Calculated properties

HSE06-D3(BJ)//r2SCAN+rVV10 predicts that the etch step (*O)2Si(OH)2 + H2O(g) + NH3(g) → (*O)Si(OH)3 + *OH + NH3(g) (H2O breaking the Si-O back bond, with NH3 as the proton's relay; once the site has reacted with 1 H2O) on α-cristobalite SiO2(101) with 4.9 single silanols per nm² (1.63 nm² cell) (remark: not checked against measurements) has a combined adsorption energy E_ads of both molecules in the pre-reaction complex (negative if favourable) of -1.33 eV, a ΔE (separated reactants → separated products) of -0.07 eV, a reaction energy E_rxn (separated reactants to separated products, best of the sites sampled) of -0.29 eV and a reaction energy from separated reactants to adsorbed products of -0.81 eV.